First-principles data

With harmonic transition-state theory on rev-vdW-DF2, we obtain for CH3CH2CH(a) → CH3CH2C(a) + H(a) on the Si-terminated (10-12) face of TaSi2 (remark: this method missed its lab check on barriers) a log10(k_1/s⁻¹), forward step, T = 200 °C of 9.8, a log10(k_1/s⁻¹), forward step, T = 300 °C of 10.4, a log10(k_1/s⁻¹), forward step, T = 400 °C of 10.8 and a log10 of the backward rate constant in site⁻¹ s⁻¹ at 300 °C and unit coverages of 7.4.
Calculations on the reaction Rh(cyclo[CCHCHCHCH])(CO)2* → Rh(CO)2* + cyclo[CCHCHCHCH]* on Si-terminated MnP-type RhSi(011) (axes b < a < c) with harmonic transition-state theory on r²SCAN+rVV10//rev-vdW-DF2 (remark: the same calculation in rev-vdW-DF2 missed its lab check on barriers) yield a log10(k_1/s⁻¹), forward step, T = 200 °C of 7.2, a log10(k_1/s⁻¹), forward step, T = 300 °C of 8.3, a log10(k_1/s⁻¹), forward step, T = 400 °C of 9.0 and a log10 of the backward rate constant in site⁻¹ s⁻¹ at 300 °C and unit coverages of 4.7.
With harmonic transition-state theory on RPBE//rev-vdW-DF2, we obtain for *CH3C(CH2)CHC(CH3)CH2O → *CH3C(CH)CHC(CH3)CH2O + *H over Ru(0001) a log10(k_1/s⁻¹), forward step, T = 200 °C of 10.9, a log10(k_1/s⁻¹), forward step, T = 300 °C of 11.3, a log10(k_1/s⁻¹), forward step, T = 400 °C of 11.7 and a log10 of the backward rate constant in site⁻¹ s⁻¹ at 300 °C and unit coverages of 5.7.
With harmonic transition-state theory on optB88-vdW//rev-vdW-DF2, we obtain for the reaction TiNBr2* → TiBr2* + N* on N/Ti-terminated TiN(100) (remark: the same calculation in rev-vdW-DF2 missed its lab check on barriers) a log10(k_1/s⁻¹), forward step, T = 200 °C of -18.6, a log10(k_1/s⁻¹), forward step, T = 300 °C of -13.1, a log10(k_1/s⁻¹), forward step, T = 400 °C of -9.2 and a log10 of the backward rate constant in site⁻¹ s⁻¹ at 300 °C and unit coverages of 11.3.
Calculations on CH3CH2OH* + F* → CH3CH2O* + HF* on Ir(111) with harmonic transition-state theory on rev-vdW-DF2 (remark: this method missed its lab check on barriers; a lower minimum lies just before the saddle) yield a log10(k_f/s⁻¹) at 200 °C, per site at unit coverages of 12.9, a log10(k_f/s⁻¹) at 300 °C, per site at unit coverages of 13.1 and a log10(k_f/s⁻¹) at 400 °C, per site at unit coverages of 13.1.
Calculations on the reaction Rh(cyclo[CH2CH2CHCHCH2CHCHCH])(acac)* → Rh(acac)* + cyclo[CH2CH2CHCHCH2CHCHCH]* on Rh(111) (acac: acetylacetonate) with harmonic transition-state theory on rev-vdW-DF2 (remark: this method missed its lab check on barriers; the path may rise further; only an estimate, as no saddle converged) yield a log10(k_1/s⁻¹), forward step, T = 200 °C of -2.9, a log10(k_1/s⁻¹), forward step, T = 300 °C of 0.2, a log10(k_1/s⁻¹), forward step, T = 400 °C of 2.4 and a log10 of the backward rate constant in site⁻¹ s⁻¹ at 300 °C and unit coverages of 2.4.
Calculations on the TaN(10-11) surface reaction NH2NH* → NHNH* + H* (ε phase, N-terminated slab) with harmonic transition-state theory on r²SCAN+rVV10//rev-vdW-DF2 (remark: the same calculation in rev-vdW-DF2 missed its lab check on barriers) yield a log10(k_1/s⁻¹), forward step, T = 200 °C of 8.8, a log10(k_1/s⁻¹), forward step, T = 300 °C of 9.5, a log10(k_1/s⁻¹), forward step, T = 400 °C of 10.1 and a log10 of the backward rate constant in site⁻¹ s⁻¹ at 300 °C and unit coverages of -6.5.
Calculations on the reaction Mo(CH2CHCH2)Cp(CO)2* → MoCp(CO)2* + CH2CHCH2* on Mo(110) with harmonic transition-state theory on rev-vdW-DF2 (remark: this method missed its lab check on barriers; it probably has a faster way to split; only an estimate, as no saddle converged) yield a log10(k_1/s⁻¹), forward step, T = 200 °C of 11.3, a log10(k_1/s⁻¹), forward step, T = 300 °C of 11.6, a log10(k_1/s⁻¹), forward step, T = 400 °C of 11.8, a log10 of the backward rate constant in site⁻¹ s⁻¹ at 300 °C and unit coverages of -0.8 and a log10 of the reaction probability per gas-surface collision at 300 °C of 0.0.
With harmonic transition-state theory on r²SCAN+rVV10//rev-vdW-DF2, we obtain for splitting of CH2CO* into co-products CH2* and CO* on the (111) face of platinum (remark: the same calculation in rev-vdW-DF2 missed its lab check on barriers) a log10(k_1/s⁻¹), forward step, T = 200 °C of 3.9, a log10(k_1/s⁻¹), forward step, T = 300 °C of 5.6, a log10(k_1/s⁻¹), forward step, T = 400 °C of 6.9, a log10 of the backward rate constant in site⁻¹ s⁻¹ at 300 °C and unit coverages of 0.2 and a log10 of the reaction probability per gas-surface collision at 300 °C of 0.0.
Calculations on the reaction Al(CH3CH(CH3)O)(CH3)* → Al(CH3CH(CH3)O)* + CH3* on Al-terminated γ-TiAl(110) with harmonic transition-state theory on rev-vdW-DF2 (remark: this method missed its lab check on barriers) yield a log10(k_1/s⁻¹), forward step, T = 200 °C of 2.9, a log10(k_1/s⁻¹), forward step, T = 300 °C of 4.6, a log10(k_1/s⁻¹), forward step, T = 400 °C of 5.8 and a log10 of the backward rate constant in site⁻¹ s⁻¹ at 300 °C and unit coverages of 11.2.
With harmonic transition-state theory on rev-vdW-DF2, we obtain for HCOOH* + F* → HCOO* + HF* on W(110) (remark: this method missed its lab check on barriers) a log10(k_f/s⁻¹) at 200 °C, per site at unit coverages of 9.3, a log10(k_f/s⁻¹) at 300 °C, per site at unit coverages of 10.3 and a log10(k_f/s⁻¹) at 400 °C, per site at unit coverages of 11.0.
With harmonic transition-state theory on optB88-vdW//rev-vdW-DF2, we obtain for TaBr4(a) → TaBr3(a) + Br(a) on the Al-terminated (110) face of Al3Ta (remark: the same calculation in rev-vdW-DF2 missed its lab check on barriers) a log10(k_1/s⁻¹), forward step, T = 200 °C of 9.3, a log10(k_1/s⁻¹), forward step, T = 300 °C of 9.9, a log10(k_1/s⁻¹), forward step, T = 400 °C of 10.4 and a log10 of the backward rate constant in site⁻¹ s⁻¹ at 300 °C and unit coverages of 8.1.